Computed values

| Compound | Symmetry | Functional | E_f [eV per atom] |
|---|---|---|---|
| Ti2CoAl3 | P4/mmm | r2SCAN meta-GGA | -0.47 |